[DFT (LDA)] LaRu3Rh3As4 (P-6m2): ρ = 10.44 g/cm³, total DOS at the Fermi energy = 0.52 per eV per atom
[DFT (r2SCAN)] Ba2 H4 Li1 O2 Y1 (213) surface (I4/mmm) (remark: perhaps lowered by a distortion): E_surf = 0.48 J/m2
[DFT (r2SCAN)] ordered AlAs0.5P0.5 (P-4m2): bulk elastic modulus = 83 GPa
[DFT (r2SCAN)] K1 P2 Ta1 (112) surface (I-42d) (remark: may be polar): E_surf = 0.67 J/m2
[r²SCAN+D4] Li1 Te1 (Pmmn): V/N = 26.1 Å3/atom
[DFT (r2SCAN)] N9 Ra2 Zr6 (P-31m): shear elastic modulus = 84 GPa, tensile modulus = 212 GPa
[DFT (r2SCAN)] Co1 F12 Li1 Mg4 (P2_1/m): shear elastic modulus = 52 GPa, tensile modulus = 131 GPa
[DFT (r2SCAN)] Al3 Ge4 Ir3 (Im-3m): V/N = 16.5 Å3/atom
[DFT (r2SCAN)] C2 Nb3 O2 (0001) surface (R-3m): E_surf = 0.08 J/m2
[DFT (r2SCAN)] Pt3CuAl (Cmcm): formation energy from the elements = -0.63 eV atom⁻¹
[DFT (r2SCAN)] BaYScO4 (Pnma): V/N = 14.4 Å3/atom
[DFT (r2SCAN)] Cd3 Hf1 Ni2 (Fd-3m): bulk elastic modulus = 107 GPa
[DFT (r2SCAN)] C8 Hf3 Nb6 (P-31m): net magnetization = 0.00 μ_B/atom
[r²SCAN+rVV10] Ca3 In3 S8 Sc8 Se8 (R-3m): ρ = 4.05 g/cm³, energy relative to the most stable decomposition products = 44 meV per atom, cohesive energy per atom = 5.04 eV atom⁻¹, total DOS at the Fermi energy = 0.19 per eV per atom
[hybrid DFT (HSE06)] ordered Ba0.5Ca0.5Te (P6_3/mmc): calculated band gap E_g = 2.03 eV
[r²SCAN+rVV10] O7 Ti2 Tl6 (11-20) surface (R-3): ionization energy = 5.06 eV
[r²SCAN+rVV10, against HSE06's band edges] Ca2 Li2 Mg1 Sn2 Te6 (R-3m), H_i defect: donor ionisation energy (E_C − E_D) = 1.09 eV, E_A − E_V = 0.18 eV, depth ΔE of the deepest defect level from the closer of E_c and E_v = 0.18 eV, formation energy of H_i⁺ at the VBM = 1.67 eV
[r²SCAN+rVV10] Ac3 C4 Ir1 (C2/m): bulk elastic modulus = 93 GPa
[DFT-PBEsol] Cs1 O3 Pa1 (Pm-3m): net magnetization = 0.00 μ_B/atom
[r²SCAN+rVV10] Ac1 La1 N2 (Cm), NSP calculation: ρ = 8.24 g/cm³, cohesive energy per atom = 5.88 eV atom⁻¹
[RPBE] In3 Ni1 (11-21) surface (P-3m1), NSP calculation: E_vac − E_F = 3.87 eV
[DFT (r2SCAN)] B1 Ga8 Ir4 (I4_1/acd): bulk elastic modulus = 182 GPa
[r²SCAN+rVV10] As2 B1 In1 (116) surface (I-42d) (remark: may be polar): E_surf = 0.97 J/m2
[DFT (r2SCAN)] C2 W1 Y1 (103) surface (Pnma): E_surf = 1.98 J/m2